DFT results

(21-34)-oriented ordered In<sub>1.5</sub>Al<sub>0.5</sub>O<sub>3</sub> surface [R-3]; r2SCAN; surface energy σ 1.4 J m⁻²